First-principles data

Within HISS, a vacancy on the Hf sublattice complexed with H at an interstitial site in monoclinic hafnium oxide (M_tot = 0 μ_B at q = +1, M_tot = 1 μ_B at q = 0, metastable state at q = 0) (remark: this method missed its lab check) is found to have a (+/0) level relative to the valence band maximum of 2.17 eV and a (+/0) level's depth below the conduction band minimum of 4.41 eV.
The band of the antisymmetric deformation of SiH3 bonded to Si (4 modes per cell) at the reacting site after the step Si2H6(g) → SiH3* + SiH3* (at the two atoms of one dimer (bare Si and bare Si)) on otherwise H-terminated Si0.75Ge0.25(001)-(2×1) (2.4 nm² surface cell) was studied in rev-vdW-DF2 (remark: the product may have lower forms), where its harmonic freq. (intensity-weighted avg.) equals 904 cm-1.
An O atom (bonded to 1 In and 2 Ga at 1.85 to 2.08 Å) in amorphous mixed oxide of indium, gallium and zinc in the atomic proportions 1:2:1 (undefected host, quenched structure no. 5) was studied in LAK on r²SCAN geometries (remark: such values missed their lab check; a learned potential made the glass), where its ¹⁷O quadrupolar coupling constant C_Q equals 5.91 MHz.
An H atom (of a hydroxyl; nearest O at 0.980 and 1.96 Å; its O has Ga at 1.92 Å (which has 5 O), In at 2.08 Å (5 O)) at interstitial H (charge +1; as a hydroxyl; nearest metals Zn at 2.3 Å, Ga at 2.5 Å, In at 2.6 Å, In at 3.4 Å and In at 3.4 Å) in amorphous mixed oxide of indium, gallium and zinc in the atomic proportions 4:1:1 was studied in DFT (r2SCAN) (remark: such values missed their lab check, which had only other elements; a learned potential made the glass; includes a lasting rearrangement of the glass), where its nuclear quadrupole coupling constant C_Q of ²H equals 0.244 MHz and its electric-field-gradient (EFG) asymmetry η equals 0.09.
Within r²SCAN+rVV10, the ligand transfer O* + PCl3 → O-PCl2* + Cl*, which hands Cl to a top Ti atom (originally bonded to 5 O) on clean TiO2(110) (rutile) (1.15 nm² supercell) (remark: not checked against measurements; a higher saddle may lie on the way; a lower path may exist; a spin crossing wasn't calculated; its electronic state is in doubt; other bonds change too; sensitive to the slab's thickness; the saddle covers only a later part of the step) is found to have an E_TS − E_separated reactants of -0.82 eV.
Within ωB97M-V//ωB97X-D3(BJ), the gas-phase protolysis RuCl3F + HF → RuCl2F2 + HCl (remark: this method missed its lab check on transition metals' reaction enthalpies; a ground state's spin is unsure) is found to have a ΔH of reaction at 298 K of 50.2 kJ mol⁻¹, a ΔG_rxn (100 °C, 1 bar) of 44.9 kJ mol⁻¹, a ΔG_rxn (200 °C, 1 bar) of 43.2 kJ mol⁻¹, a ΔG_rxn (300 °C, 1 bar) of 41.5 kJ mol⁻¹ and a ΔG_rxn (400 °C, 1 bar) of 39.7 kJ mol⁻¹.
the reaction Rh(EtCp)(chd)* + O* → Rh(chd)* + cyclo[C(CH2CH3)(O)CHCHCHCH]* on Rh(211) precovered with 7.9 O per nm² (1.78 nm² cell, chd: 1,3-cyclohexadiene) was studied in optB88-vdW//rev-vdW-DF2 (remark: the same calculation in rev-vdW-DF2 missed its lab check on clean surfaces' barriers; the surface itself rearranges; the layer rearranges into a higher form than its reference, and a lower one may exist; DFT didn't follow the whole path; the clean surface's cell may differ in width; the clean surface's value is doubtful; it binds differently on the clean surface), where its ΔE_a,app (covered − clean), with gas-phase reference states equals 1.98 eV.
Within DFT (r2SCAN), the Σ5 (210)[001] symmetric tilt GB in CsCl-type RuAl with P on Ru sites (areal solute density 0.84 atoms/nm²) (remark: not checked against measurements) is found to have a segregation energy relative to the equivalent site in bulk RuAl (negative if bound), most stable site of -2.58 eV.
Hf_Zn near the a-HfO2/a-InGaZn4O7 interface (site in the amorphous InGaZn4O7 film, 1.5 Å off interface 1, CN = 4 (O)) was studied in hybrid DFT (HSE06) (remark: one site in one model), where its spin-only total magnetic moment of the supercell, charge state +2 equals 0.00 μB, its shortest bond distance from the Hf atom, to a neighbouring O, charge state +2 equals 2.047 Å and its partial charge of the hafnium atom from intrinsic atomic orbitals, charge state +2 equals 1.50 e.
An O atom (bonded to 1 In, 1 Ga and 2 Zn; 2.72 Å from the defect) at interstitial H (charge -1; as H on metal; nearest metals Zn at 1.7 Å, In at 1.9 Å, Zn at 2.2 Å, Zn at 3.3 Å and Zn at 3.3 Å) in amorphous mixed oxide of indium, gallium and zinc in the atomic proportions 5:1:6 was studied in HSE06 on r²SCAN geometries (remark: such values missed their lab check; a learned potential made the glass; usually not the lowest form at this charge), where its ¹⁷O quadrupolar coupling constant C_Q equals 3.50 MHz.
An In atom (bonded to 6 O at 2.17 to 2.45 Å) in In-Zn-O in the amorphous phase (In:Zn at. ratio 1:1) (undefected host, quenched structure no. 5) was studied in r²SCAN with semicore states (remark: such values missed their lab check, which had only other elements; a learned potential made the glass), where its ¹¹⁵In C_Q equals -131 MHz.
the reaction TiCpCl3* → TiCpCl2* + Cl* on Al-terminated Al3Ti(110) precovered with 2.9 CH3CH(CH2)CH3 per nm² (supercell area of 1.4 nm²) was studied in harmonic transition-state theory on RPBE//rev-vdW-DF2 (remark: the program warned about an electronic state; the layer rearranges into a higher form than its reference, and a lower one may exist; the search may have missed a lower arrangement of the layer; may be too fast, as any rise to the separated fragments isn't counted; the reactant is unbound in this method, so this means little), where its log10 k_fwd (s⁻¹) at 200 °C equals -1.9, its log10 k_fwd (s⁻¹) at 300 °C equals 0.4 and its log10 k_fwd (s⁻¹) at 400 °C equals 2.0.
Within r²SCAN+rVV10, the reaction Hf(C2H5)3* + F* → Hf vacancy + HfF(C2H5)3(g) at a top Hf atom (originally bonded to 6 F) on HfF4(-111) slab (1.78 nm² supercell) (remark: not checked against measurements) is found to have a desorption energy of the volatile etch product of 2.42 eV.
The reaction N-TaCl4* + N2H4 → N-TaCl3(NHNH2)* + HCl (co-reactant's ligand exchange; following N-H* + TaCl5 → N-TaCl4* + HCl; the grafted Ta is bonded to one N of the surface; one surface proton has also moved) on (0001)-oriented beta-Si3N4 with surface concentrations of 6.0 NH2/nm2 and 6.0 NH/nm2 (cell area 1.50 nm²) was studied in HSE06-D3(BJ)//r²SCAN+rVV10 (remark: not checked against measurements), where its ΔE_ads of the pre-reaction complex (negative when bound) equals -0.91 eV and its ΔE_rxn (separated reactants → separated products, best site found) equals 0.53 eV.
A substitutional P impurity at the C site complexed with a substitutional vanadium impurity at the Si site in 4H-silicon carbide (4H polytype, charge +2, on the C site with 4 Si at 1.89 Å and the Si site with 4 C at 1.88 to 1.89 Å, atom: C with 3 Si at 1.89 to 1.92 Å and 1 V at 1.90 Å, 1.9 Å from the defect) was studied in DFT (r2SCAN), where its C Bader charge q (ground state) equals -2.29 e and its change in C Bader charge relative to the perfect crystal equals 0.44 e.
Within transition-state theory on RPBE//r²SCAN+rVV10, the reaction NH3(g) → NH2* + H* (dissociative adsorption; NH2 goes to the Ga atom and H to the Sb atom) at two bonded surface atoms (bare Ga and bare Sb) on clean (110) face of GaSb (1.58 nm² supercell) (remark: r2SCAN+rVV10 missed its lab check on barriers) is found to have a base-10 logarithm of the per-site rate (s⁻¹, per free site) of barrier crossing from the gas at 1 Torr and 400 °C of -6.7, a base-10 logarithm of the per-site rate (s⁻¹, per free site) of barrier crossing from the gas at 1 Torr and 550 °C of -4.8, a base-10 logarithm of the per-site rate (s⁻¹, per free site) of barrier crossing from the gas at 1 Torr and 700 °C of -3.5, a log10 k_ads→TS (k in s⁻¹) at 400 °C of -0.1, a log10 k_ads→TS (k in s⁻¹) at 550 °C of 2.4 and a log10 k_ads→TS (k in s⁻¹) at 700 °C of 4.2.
Within transition-state theory with Eckart tunneling on ωB97M-V//ωB97X-D3(BJ), the gas-phase ligand exchange Ru(CH2CHCH2)2(cod) + SiH3N(CH3)2 → Ru(CH2CHCH2)(N(CH3)2)(cod) + SiH3CH2CHCH2 (cod: 1,5-cyclooctadiene) (remark: not checked against measurements; part of the path wasn't followed, so the barrier may be higher) is found to have a log10 per-collision reaction probability (HPL, 100 °C) of -32.8, a log10 per-collision reaction probability (HPL, 200 °C) of -27.5, a log10 per-collision reaction probability (HPL, 300 °C) of -24.0 and a log10 per-collision reaction probability (HPL, 400 °C) of -21.5.
An O atom (bonded to 3 Ga; 2.69 Å from the defect) at an O vacancy (charge +2; the missing O was bonded to 2 In and 1 Ga; nearest metals In at 2.1 Å, Ga at 2.2 Å, In at 2.5 Å, In at 2.9 Å and In at 3.1 Å) in amorphous In-Ga oxide (In:Ga = 1:2) was studied in LAK on r²SCAN geometries (remark: such values missed their lab check; a learned potential made the glass; includes a lasting rearrangement of the glass), where its ¹⁷O quadrupolar coupling constant C_Q equals 5.02 MHz.
Within LAK on r²SCAN geometries, a Zn atom (bonded to 4 O; 3.37 Å from the defect) at interstitial H (charge -1; as H on metal; nearest metals Zn at 1.6 Å, Zn at 1.7 Å, Zn at 2.4 Å, Zn at 2.5 Å and In at 3.1 Å) in In-Zn-O in the amorphous phase (In:Zn at. ratio 1:5) (remark: such values missed their lab check; a learned potential made the glass; usually not the lowest form at this charge) is found to have a ⁶⁷Zn C_Q of -9.9 MHz.
A substitutional Mg impurity at the Ga site complexed with a substitutional S impurity at the N site in gallium nitride (GaN) (lowest-energy structure taken separately for each charge) was studied in DFT (r2SCAN) (remark: not checked against measurements), where its defect relaxation volume for q = 0 equals 14.3 Å³, its formation energy sensitivity to equibiaxial tensile strain in the (001) plane for the defect with charge 0, ∂E_form/∂ε equals -310 meV/% and its dE_f/dε (uniaxial stress ∥ [100], tensile ε > 0, q = 0) equals -105 meV/%.
Within rev-vdW-DF2//r²SCAN+rVV10, the etch reaction CuCl(s) + HCOOH(g) → Cu(HCOO)(g) + HCl(g) of CuCl(s) (F-43m) (remark: only r2SCAN+rVV10 has a lab check's verdict) is found to have a net reaction energy per atom removed of 2.91 eV.
Within HSE06 on r²SCAN geometries, a Zn atom (bonded to 4 O; 2.73 Å from the defect) at an O vacancy (charge +2; the missing O was bonded to 2 Ga and 1 Zn; nearest metals Ga at 1.4 Å, Zn at 2.2 Å, Ga at 2.5 Å, Zn at 2.7 Å and Zn at 2.8 Å) in amorphous mixed oxide of indium, gallium and zinc in the atomic proportions 2:1:3 (remark: such values missed their lab check; a learned potential made the glass; includes a lasting rearrangement of the glass) is found to have a ⁶⁷Zn C_Q of -16.1 MHz.
the exchange reaction IrF6(g) + GeH4(g) → IrHF5(g) + GeH3F(g) was studied in ωB97X-D3(BJ), where its molar reaction entropy Δ_rS at T = 298 K and p = 1 bar equals 47.1 J/(mol K) and its zero-point energy correction to the reaction enthalpy equals 1.1 kJ mol⁻¹.
gaseous Sc(allyl)3 (name: tris(allyl)scandium) was studied in ωB97X-D3(BJ), where its center-to-ligand d_min(Sc–C) equals 2.337 Å, its maximum Sc–C distance (central atom to ligand) equals 2.442 Å, its smallest allyl-Sc-allyl angle equals 109 degrees and its largest allyl-Sc-allyl angle equals 129 degrees.
diffusion of the interstitial N along the coincidence interface of tetragonal MoSi2(110) with Ti-terminated TiN(111) (lattices matched 4:9 by surface cells, in-plane rotation 0.1°, TiN lattice strained to fit by 0.9% and 0.6%) was studied in RPBE (remark: the same calculation in r2SCAN missed its lab check; an idealized interface), where its defect segregation energy with respect to bulk MoSi2 (negative = bound) equals -3.35 eV.
Within r²SCAN ΔSCF on r²SCAN+rVV10 geometries, a Cl atom (in Cl4Mo; bonded to Mo) of the adsorbed product of the step MoCl5 → MoCl4* + Cl* on bare (111)-oriented iridium surface (at a coverage of 0.98/nm²) (remark: not checked against measurements; the product may have lower forms) is found to have a Cl 2p3/2 binding energy shift relative to Cl bonded to H in gas-phase HCl (work function of the adsorbate-free surface added) of -4.04 eV, a Cl 2p3/2 BE shift, initial-state part (adsorbate-free surface WF added, reference: Cl bonded to H in gas-phase HCl) of -0.13 eV and a Cl 2p3/2 BE shift due to final-state effects, referenced to Cl bound to H in HCl vapor (WF of the adsorbate-free surface added to the BE) of -3.91 eV.
SiF4 adsorbed on Si-terminated PtSi(011) (axes b < a < c) precovered with 10.1 Si per nm² (1.58 nm² cell) was studied in r²SCAN+rVV10//rev-vdW-DF2 (remark: the same calculation in rev-vdW-DF2 missed its lab check on clean surfaces), where its energy of adsorption (negative = exothermic) equals -0.29 eV and its weakening of adsorption relative to the clean surface (positive if weaker) equals -0.01 eV.
Within hybrid DFT (HSE06), a substitutional Ge impurity at the Y site complexed with a substitutional Zr impurity at the Y site in cubic yttrium oxide (Ia-3) (charge +1, spin 1/2, on the Y site with 6 O at a mean 2.28 Å and the Y site with 6 O at a mean 2.28 Å, about C1 symmetry, nucleus: O with 1 Ge at 1.84 Å and 3 Y at 2.33 to 2.44 Å, 1.84 Å from the atom with the most spin) (remark: this charge is never the stable one) is found to have a ¹⁷O hyperfine coupling (A_xx + A_yy + A_zz)/3 of -49.8 MHz, an anisotropic ¹⁷O hyperfine coupling constant b (A∥ = a + 2b) of -13.7 MHz, a ¹⁷O quadrupole coupling constant of -4.54 MHz, an EFG asymmetry (V_xx − V_yy)/V_zz of 0.35, a site spin magnetisation (Voronoi-cell integration) of 0.081 electrons and a s-projected spin magnetization within the atom's PAW sphere of 0.006 electrons.
A substitutional Ca impurity at the Mg site in MgZnO2 (Pmc21) (atomically ordered alloy) was studied in DD-RSH-CAM, where its minimum Ca–O interatomic distance in charge state +1 equals 2.14 Å, its displacement of Ca from the lattice site in charge state +1 equals 0.06 Å, its minimum Ca–O interatomic distance in charge state 0 equals 2.17 Å and its displacement of Ca from the lattice site in charge state 0 equals 0.04 Å.
Within hybrid DFT (HSE06), interstitial H at the interfaces of Si3N4 on both polar surfaces of GaN (5.0 Å from interface 1 into the amorphous Si3N4 layer, Ga-polar GaN(0001) in contact with a-Si3N4, +1 charge state bonded to 1 N, -1 charge state bonded to 1 Si) (remark: one site in one model; a metastable level; this method missed its lab check; includes rebonding) is found to have a vertical charge transition level above the GaN VBM (charge 0 → -1) of 2.75 eV, a relaxation energy after the vertical transition from charge 0 to -1 of 1.33 eV, a vertical charge transition level above the GaN VBM (charge -1 → 0) of 0.48 eV, a relaxation energy after the vertical transition from charge -1 to 0 of 0.94 eV and a ΔQ between the relaxed geometries of charge states 0 and -1 of 2.9 amu^½ Å.
the O interstitial near the amorphous Al2O3/monolayer MoS2 interface (charge-dependent bonding (+1: 2 Al + 1 O, -2: 3 Al), 5.5 Å within a-Al2O3 from interface 1) was studied in HSE06+D3(BJ) (remark: one site in one model), where its spin-only total magnetic moment of the supercell, charge state +1 equals 1 μB, its distance from the O atom to its nearest bonded neighbour, O, charge state +1 equals 1.296 Å, its partial charge of the oxygen atom from intrinsic atomic orbitals, charge state +1 equals -0.11 e and its peak single-atom spin from Hirshfeld population analysis, on O, in the +1 charge state equals 0.50 μB.
An In atom (with a share of the trapped electrons; neighbours O at 2.15, 2.16 and 2.20 Å; nearest metal In at 2.88 Å; 2.01 Å from the defect) at an O vacancy with one H 2.8 Å away (charge -1; as H on metal; the missing O was bonded to 3 In; the metals nearest to the vacant site are In at 1.9 Å, In at 2.0 Å, In at 2.5 Å, In at 3.1 Å and In at 3.2 Å) in amorphous mixed oxide of indium, gallium and zinc in the atomic proportions 4:2:3 was studied in DFT (r2SCAN) (remark: such values missed their lab check, which had only other elements; a learned potential made the glass; metals trap two of the electrons, and in HSE06 such forms are almost never as stable as charge +1; the sign means little, as η is near 1), where its ¹¹⁵In C_Q equals -243 MHz and its electric-field-gradient (EFG) asymmetry η equals 0.90.